DFT-r2SCAN predicts that NaSi2N3 (space group Cmc21) has a G of 125 GPa and an elastic modulus of 311 GPa.
r²SCAN+D4 predicts that rhombohedral AlSiS (space group R-3m, no. 166) has a G of 26 GPa and an elastic modulus of 64 GPa.